{"formula": "Ge_Si substitutional impurity at the NiSi2(111)∥Si(111) interface, type-B orientation", "case": "at a coverage of 1.95 × 10¹⁴ atoms cm⁻²", "xc": "DFT (r2SCAN)", "remark": "an idealized interface; this method failed its lab check", "dopant energy on the Si sublattice deep inside NiSi2, relative to the primary interface site [eV]": 0.48}
{"formula": "Al0.5Zr0.5O1.5N0.17/gallium nitride stack", "xc": "DFT (r2SCAN)", "remark": "a learned potential made the glass", "mass density of the insulator [g/cc]": 4.317, "relative permittivity of the insulating film at optical frequencies": 3.955}
{"formula": "interface between IrSn and zinc oxide (10-10)", "xc": "DFT (r2SCAN)", "interfacial energy γ [J m⁻²]": 1.16}
{"formula": "interface between Au5Sn and gallium nitride (10-10)", "xc": "DFT (r2SCAN)", "interfacial energy γ [J m⁻²]": 0.84}
{"formula": "Ta0.9Nb0.1O2.5/4H-SiC stack", "xc": "DFT (r2SCAN)", "remark": "a learned potential made the glass", "mass density of the insulator [g/cc]": 6.322, "relative permittivity of the insulating film at optical frequencies": 3.926}
{"formula": "C49 zirconium disilicide (010) covered by tetragonal Zr3Te(110)", "xc": "r²SCAN+rVV10", "work of separation [J m⁻²]": 4.79, "minimum interfacial distance [angstrom]": 2.59, "Φ(Zr3Te) − Φ(ZrSi2) [eV]": -1.85}
{"formula": "interface between ZrGa and silicon(110)", "xc": "r²SCAN with HSE06 band edges", "remark": "this method failed its lab check", "E_c − E_F at the interface [eV]": 0.24, "E_F − E_v at the interface [eV]": 0.88}
{"formula": "interface between gallium and diamond(001)", "xc": "r²SCAN with HSE06 band edges", "remark": "this method failed its lab check", "E_c − E_F at the interface [eV]": 4.78, "E_F − E_v at the interface [eV]": 0.52}
{"formula": "Nb3Pt on hafnium oxide", "xc": "DFT (r2SCAN)", "remark": "a learned potential made the glass", "metal work function after separation from the dielectric [eV]": 3.895, "work of separation W_sep without relaxation [J m⁻²]": 2.953}
{"formula": "interface between Y5Si3 and InGaAs2(001)", "xc": "DFT (r2SCAN)", "interfacial energy γ [J m⁻²]": -1.11}
{"formula": "tetragonal InGaP2(112) [zincblende (110)] covered by rhombohedral RbLaSe2(10-14)", "xc": "r²SCAN+rVV10", "work of separation [J m⁻²]": 0.43, "minimum interfacial distance [angstrom]": 2.56, "interface dipole (ID) [eV]": -1.41}
{"formula": "antiperovskite K3OI(100) covered by cubic aluminum arsenide (110)", "xc": "r²SCAN+rVV10", "work of separation [J m⁻²]": 1.08, "minimum interfacial distance [angstrom]": 1.69, "interface dipole (ID) [eV]": 2.13}
{"formula": "cubic magnesium aluminate (110) covered by fcc aluminum(110)", "xc": "r²SCAN+rVV10", "remark": "this method failed a lab check: work of separation", "work of separation [J m⁻²]": 1.48}
{"formula": "cubic cadmium telluride (110) covered by tetragonal Zr3GeO8(101)", "xc": "r²SCAN+rVV10", "work of separation [J m⁻²]": 0.71, "minimum interfacial distance [angstrom]": 2.21}
{"formula": "Si0.28125Ge0.71875/germanium heterojunction (substrate: Ge(001))", "xc": "HSE06 + spin-orbit coupling", "CBM of Ge relative to Si0.28125Ge0.71875 [eV]": 0.113, "VBM of Si0.28125Ge0.71875 relative to Ge [eV]": -0.172, "calculated band gap of Si0.28125Ge0.71875 [eV]": 0.774, "calculated band gap of Ge [eV]": 0.716}
{"formula": "interface between HfRh and AlGaN2(000-1)", "xc": "r²SCAN with HSE06 band edges", "remark": "this method failed its lab check", "E_c − E_F at the interface [eV]": 1.62, "E_F − E_v at the interface [eV]": 2.57}
{"formula": "cubic gallium arsenide (110) covered by mullite-type Bi2Al4O9(010)", "xc": "r²SCAN+rVV10", "work of separation [J m⁻²]": 0.45, "minimum interfacial distance [angstrom]": 1.92, "interface dipole (ID) [eV]": -1.27}
{"formula": "Ccce AuSn4(010) on P-3m1 Ti2O(10-10)", "xc": "r²SCAN+rVV10", "work of separation [J m⁻²]": 3.04, "minimum interfacial distance [angstrom]": 2.53, "Φ(AuSn4) − Φ(Ti2O) [eV]": 0.50}
{"formula": "film of hexagonal neodymium(0001) on orthorhombic aluminum tantalate (010)", "xc": "r²SCAN+rVV10 with HSE06 band edges", "remark": "this method failed a lab check: a barrier's change between two metals on one substrate; 4f levels left out", "E_c − E_F at the interface [eV]": 0.33, "E_F − E_v at the interface [eV]": 4.65}
{"formula": "hexagonal indium nitride (10-10) covered by antifluorite diiridium phosphide (111)", "xc": "r²SCAN+rVV10", "minimum interfacial distance [angstrom]": 2.04, "interface dipole (ID) [eV]": 0.40}
{"formula": "Si0.6Ta0.4O1.89N0.21/4H-SiC stack", "xc": "r²SCAN with hybrid band edges", "remark": "a learned potential made the glass", "hole barrier height [eV]": 2.111}
{"formula": "half-Heusler VFeSb(100) covered by trigonal tellurium(10-10)", "xc": "r²SCAN+rVV10 with HSE06 band edges", "VBM of Te relative to VFeSb [eV]": 0.91, "CBM of Te relative to VFeSb [eV]": -0.12}
{"formula": "In0.625Al0.375As/In0.625Ga0.375As0.625P0.375 heterojunction (substrate: InP(001))", "xc": "HSE06 + spin-orbit coupling", "CBM of In0.625Ga0.375As0.625P0.375 relative to In0.625Al0.375As [eV]": -0.231, "VBM of In0.625Al0.375As relative to In0.625Ga0.375As0.625P0.375 [eV]": -0.047, "calculated band gap of In0.625Al0.375As [eV]": 1.149, "calculated band gap of In0.625Ga0.375As0.625P0.375 [eV]": 0.871}
{"formula": "fluorite-type calcium fluoride (110)–nickel monoaluminide (110) interface", "xc": "r²SCAN+rVV10 with HSE06 band edges", "E_c − E_F at the interface [eV]": 3.54}
{"formula": "P63/mcm Ti5Si3(10-11) on Pbam Bi2Al4O9(001)", "xc": "r²SCAN+rVV10", "minimum interfacial distance [angstrom]": 1.81, "interface dipole (ID) [eV]": 0.51}
{"formula": "I-42d CuAlS2(103) on C2/c Y2MoO6(110)", "xc": "r²SCAN+rVV10 with HSE06 band edges", "VBM of CuAlS2 relative to Y2MoO6 [eV]": 2.22, "CBM of CuAlS2 relative to Y2MoO6 [eV]": 2.02}
{"formula": "rhombohedral magnesium titanate (01-12) covered by cubic magnesium aluminate (111)", "xc": "r²SCAN+rVV10 with HSE06 band edges", "VBM of MgAl2O4 relative to MgTiO3 [eV]": 0.24, "CBM of MgAl2O4 relative to MgTiO3 [eV]": 2.25}
{"formula": "film of cubic hafnium dodecaboride (110) on cuprite cuprous oxide (110)", "xc": "r²SCAN+rVV10 with HSE06 band edges", "remark": "this method failed a lab check: a barrier's change between two metals on one substrate", "E_c − E_F at the interface [eV]": 1.14, "E_F − E_v at the interface [eV]": 0.82}
{"formula": "P42/mnm TaO2(110) on Pnma Sr3SiO(010)", "xc": "r²SCAN+rVV10 with HSE06 band edges", "remark": "this method failed a lab check: a barrier's change between two metals on one substrate", "E_c − E_F at the interface [eV]": 0.77, "E_F − E_v at the interface [eV]": -0.09}
{"formula": "interface between yttrium diboride and 4H-SiC(0001)", "xc": "DFT (r2SCAN)", "interfacial energy γ [J m⁻²]": 1.65}
{"formula": "interface between nickel monosilicide and aluminum nitride (10-10)", "xc": "DFT (r2SCAN)", "interfacial energy γ [J m⁻²]": 1.69}
{"formula": "In0.4375Al0.5625As/In0.3125Ga0.6875P heterojunction (substrate: In0.5Al0.5P(001))", "xc": "HSE06 + spin-orbit coupling", "CBM of In0.3125Ga0.6875P relative to In0.4375Al0.5625As [eV]": 0.029, "VBM of In0.4375Al0.5625As relative to In0.3125Ga0.6875P [eV]": 0.210, "calculated band gap of In0.4375Al0.5625As [eV]": 1.662, "calculated band gap of In0.3125Ga0.6875P [eV]": 1.901}